First-principles data

GGA-PBEsol predicts that anatase-type TiO2 ((100) film at -1% biaxial strain, space group Imma, the ideal anatase cell's axes, single domain at 0 K and fixed strain) (remark: the same calculation in r2SCAN+rVV10 missed its lab check) has an isotropic average of the static dielectric tensor of 50.9, a static dielectric constant ε_s normal to the film plane of 72.3, an ε_a(0) of 72.3, a b-axis static dielectric constant of 52.1 and a static relative permittivity along the c axis of 28.1.
r²SCAN+rVV10 predicts that Hf0.5Zr0.5O2:Ti (Pca2₁, Ti on 12.5% of cation sites) (stress-free, one quasi-random Hf14Zr14Ti4O64 cell) has a direction-averaged clamped-strain static permittivity of 27.7, a low-frequency dielectric constant along [100], the long axis, at constant strain of 23.0, a static dielectric constant along b at fixed strain of 30.0 and a static relative permittivity ε_r along the polar c-axis at constant strain of 30.2.
r²SCAN predicts that monoclinic HfO2 of space group P21/c doped with Gd (12.5% of cation sites) and Si (6.25% of cation sites), compensated by vacancies on 3.12% of O sites (stress-free, one quasi-random Hf26Gd4Si2O62 cell) has a direction-averaged clamped-strain static permittivity of 17.1, a lowest principal low-frequency permittivity at constant strain, electronic plus ionic of 14.7, an intermediate principal component of the static permittivity tensor (clamped) of 17.3 and a highest principal static k value at fixed strain of 19.2.
HSE predicts that HfO2 (monoclinic, P21/c) (stress-free) has a direction-averaged clamped-strain static permittivity of 17.0, a lowest principal low-frequency permittivity at constant strain, electronic plus ionic of 14.3, an intermediate principal component of the static permittivity tensor (clamped) of 17.4 and a highest principal static k value at fixed strain of 19.2.